| Crystal | Symmetry | Method | Remark | Highest-frequency Γ mode without LO–TO splitting [1/cm] |
|---|---|---|---|---|
| CaAgSeI | R-3m, No. 166 | rVV10 | without LO-TO splitting | 223 |